Calculated properties

OFR2 gives RhIrMoTa (space group No. 47) an average DOS within approximately ±0.2 eV of the Fermi level of 0.775 states/eV per atom.